Within PBEsol + dilute-defect thermodynamics, Ni2 Si1 in Pnma (0.2 at.% excess Ni) (remark: the same calculation in r2SCAN missed its lab check on diffusion in compounds; a lower path may exist) is found to have a Q_eff (E_f + E_m) for diffusion via Si vacancies, ∥ a, 300 °C of 2.77 eV, an Arrhenius activation energy of D_a for the Ni antisite-vacancy pair at 300 °C, including defect formation and migration of 2.78 eV and a total effective activation energy along a for diffusion by vacancy pairs (divacancies) at 300 °C, formation plus migration of 2.62 eV. electron-impact ion-pair formation of Re⁺ and Cl⁻ from gas-phase ReCl was studied in B2GP-PLYP-D3(BJ)//ωB97X-D3(BJ) (remark: not checked against measurements; includes a large, rough spin-orbit shift; a ground state's spin is unsure), where its 0 K thermochemical threshold energy equals 7.67 eV. the homogeneous gas-phase protolytic reaction between MoO2Br2 and H2O2 producing MoO2(OOH)Br and HBr was studied in PW6B95-D3(BJ)//ωB97X-D3(BJ) (remark: the same calculation in ωB97M-V missed its lab check on transition metals' reaction enthalpies), where its enthalpy change from reactants to products at 298 K equals 21.9 kJ mol⁻¹. An O atom (bonded to 1 In, 1 Ga and 2 Zn; 3.39 Å from the defect) at an O vacancy holding two H (charge +2; as one H on metal and a hydroxyl; the missing O was bonded to 2 In, 1 Ga and 1 Zn; nearest metals Zn at 1.9 Å, In at 2.2 Å, Ga at 2.4 Å, In at 2.6 Å and Zn at 3.2 Å) in amorphous In-Ga-Zn oxide (In:Ga:Zn = 2:1:2) was studied in LAK on r²SCAN geometries (remark: such values missed their lab check; a learned potential made the glass), where its ¹⁷O quadrupole coupling C_Q (eQV_zz/h) equals 3.10 MHz.